- Ga7AlAs8 (F-43m), interstitial Ru, an ordered alloy: DD-RSH-CAM nearest-neighbour Ru–Ga distance, charge state +2 2.59 Å, nearest-neighbour Ru–Al distance, charge state +1 2.56 Å, nearest-neighbour Ru–Al distance, charge state 0 2.52 Å